Calculated properties

* amorphous Ta82Zr12Ti6 oxide: r2SCAN with HSE06's shift (remark: a learned potential made the glass) theoretical optical band gap (Tauc) 4.67 eV, RI at 633 nm 2.082
* amorphous germanium-tellurium-sulfur (20 at.% Ge, 45 at.% Te and 35 at.% S): r2SCAN+rVV10 (remark: a learned potential made the glass) mass density (ρ) 4.355 g cm⁻³, E 19.3 GPa, ⟨CN⟩ 2.45, mean bond length 2.465 Å, per-atom formation energy -0.0996 eV atom⁻¹
* amorphous SiC0.933N1.4 (3.227 g/cc): r2SCAN with HSE06's shift (remark: a learned potential made the glass; this method failed a lab check: refractive index) RI at 633 nm 2.408
* amorphous indium-germanium-arsenic-tellurium (20 at.% In, 15 at.% Ge, 12 at.% As and 53 at.% Te): r2SCAN+rVV10 (remark: a learned potential made the glass) mass density (ρ) 5.538 g cm⁻³, E 25.2 GPa, ⟨CN⟩ 3.04, mean bond length 2.756 Å, per-atom formation energy -0.113 eV atom⁻¹
* amorphous Sb40Se60: r2SCAN+rVV10 (remark: a learned potential made the glass) mass density (ρ) 5.209 g cm⁻³, E 18.2 GPa, ⟨CN⟩ 2.54, per-atom formation energy -0.195 eV atom⁻¹
* amorphous germanium-tellurium-selenium (44 at.% Ge, 32 at.% Te and 24 at.% Se): r2SCAN (remark: a learned potential made the glass) εs 24.6
* amorphous ITO (In:Sn = 53:47): r2SCAN with HSE06's shift (remark: a learned potential made the glass) RI at 633 nm 2.110
* amorphous Si59Al35Y6 oxide: r2SCAN (remark: a learned potential made the glass) εs 5.81
* amorphous H48Si30C17N5 at 2.214 g/cm³: r2SCAN+rVV10 (remark: a learned potential made the glass) E 115 GPa, mean bond length 1.855 Å, per-atom formation energy -0.0573 eV atom⁻¹, pressure P 7.0 GPa
* amorphous silicon-selenium (42 at.% Si and 58 at.% Se): r2SCAN with HSE06's shift (remark: a learned potential made the glass) RI at 1550 nm 2.234
* a-Si0.83B0.17O0.589N0.884: r2SCAN (remark: a learned potential made the glass) εs 6.46
* amorphous copper-niobium-silicon (71 at.% Cu, 10 at.% Nb and 19 at.% Si): r2SCAN (remark: a learned potential made the glass) mass density (ρ) 7.868 g cm⁻³, mean bond length 2.594 Å, per-atom formation energy -0.0382 eV atom⁻¹
* amorphous germanium-arsenic-tellurium-selenium (17 at.% Ge, 18 at.% As, 33 at.% Te and 32 at.% Se): r2SCAN with HSE06's shift (remark: a learned potential made the glass; this method failed a lab check: Tauc gap, between like materials) theoretical optical band gap (Tauc) 1.02 eV
* amorphous germanium-arsenic-antimony-tellurium (15 at.% Ge, 35 at.% As, 20 at.% Sb and 30 at.% Te): r2SCAN+rVV10 (remark: a learned potential made the glass) mass density (ρ) 5.437 g cm⁻³, E 25.7 GPa, ⟨CN⟩ 2.90, mean bond length 2.654 Å, per-atom formation energy 0.0781 eV atom⁻¹
* amorphous Si18.2K9.1P9.1O63.6: r2SCAN with HSE06's shift (remark: a learned potential made the glass) theoretical optical band gap (Tauc) 6.74 eV, RI at 633 nm 1.464
* amorphous germanium-antimony-selenium (13 at.% Ge, 30 at.% Sb and 57 at.% Se): r2SCAN+rVV10 (remark: a learned potential made the glass) mass density (ρ) 4.981 g cm⁻³, E 20.7 GPa, ⟨CN⟩ 2.63, mean bond length 2.577 Å, per-atom formation energy -0.165 eV atom⁻¹
* amorphous germanium-silicon-tellurium-selenium (20 at.% Ge, 5 at.% Si, 30 at.% Te and 45 at.% Se): r2SCAN with HSE06's shift (remark: a learned potential made the glass; this method failed a lab check: Tauc gap, between like materials) theoretical optical band gap (Tauc) 1.06 eV
* amorphous C65B26N9 at 2.812 g/cm³: r2SCAN+rVV10 (remark: a learned potential made the glass) pressure P 13 GPa
* amorphous Si65Al18Ti11Zr6 oxide: r2SCAN (remark: a learned potential made the glass) εs 5.46
* amorphous SiC1.462N1.385 (2.742 g/cc): r2SCAN (remark: a learned potential made the glass) εs 10.7
* amorphous germanium-silicon-antimony-sulfur (50 at.% Ge, 6 at.% Si, 14 at.% Sb and 30 at.% S): r2SCAN with HSE06's shift (remark: a learned potential made the glass; this method failed a lab check: Tauc gap, between like materials) theoretical optical band gap (Tauc) 0.577 eV
* amorphous germanium-antimony-tellurium-sulfur (20 at.% Ge, 5 at.% Sb, 29 at.% Te and 46 at.% S): r2SCAN with HSE06's shift (remark: a learned potential made the glass; this method failed a lab check: Tauc gap, between like materials) theoretical optical band gap (Tauc) 1.10 eV
* amorphous Si23.8P6.5B2.3O67.4: r2SCAN with HSE06's shift (remark: a learned potential made the glass) theoretical optical band gap (Tauc) 7.85 eV, RI at 633 nm 1.473
* amorphous antimony-tellurium-sulfur (24 at.% Sb, 26 at.% Te and 50 at.% S): r2SCAN+rVV10 (remark: a learned potential made the glass) mass density (ρ) 4.449 g cm⁻³, E 20.9 GPa, mean bond length 2.537 Å, per-atom formation energy -0.0631 eV atom⁻¹